DFT results

Compound & Symmetry & Method & Result \\
\hline
Re2Se3Te & P3m1 & DFT-PBE & N(EF) 0.816 states/eV per atom; spin polarisation of the electronic states near the Fermi level 23.71 %; largest local spin magnetic moment μ_spin 0.245 Bohr magnetons \\
trigonal FeMoPBi & P3m1 & SCAN & N(EF) 0.671 states/eV per atom; mean carrier speed at the Fermi energy 3.051 10⁵ m/s; spin polarisation of the electronic states near the Fermi level -53.85 %; largest local spin magnetic moment μ_spin 1.877 Bohr magnetons \\